trigonal InSiTe3 [P-31m, #162], silicon-site platinum (Pt(Si)), 1/6 substitution
functional: TASK
theoretical energy gap between occupied and unoccupied states: 0.000 eV

tetragonal Ti4VGa3 [I4/mmm, #139], gallium-site cadmium (Cd(Ga)) (8-fold site), 1/12 substitution
functional: PBEsol
theoretical energy gap between occupied and unoccupied states: 0.000 eV

orthorhombic MgAl2O4 [Cmcm, #63], aluminum-site vanadium, 1/12 substitution
functional: r2SCAN
theoretical energy gap between occupied and unoccupied states: 0.944 eV

AgBC4N4 [P-43m], Ti substituting for Ag, 1 in 4
functional: r2SCAN+rVV10
remark: doubtful: the run may have ended in a false, metastable or unconverged electronic or spin state
theoretical energy gap between occupied and unoccupied states: 0.000 eV